Simulation summary

compound, symmetry, system, method, result
LuScS2Br2, -, "Se substituting for Br (next to 2 Lu) in a sheet, 1 in 12", r2SCAN meta-GGA, ionization potential 6.90 eV
ordered Sr1.5Ca0.5Cd2P3, "Cm, No. 8", -, DFT (PBEsol), volume 23.2 Å³/atom